First-principles data

DFT (r2SCAN) gives a neutral silicon vacancy in HfNi₂Si₂ (#139) (Si-rich chemical potentials) an unrelaxed E_form of 3.10 eV and a change in total magnetization of 0.0 Bohr magnetons.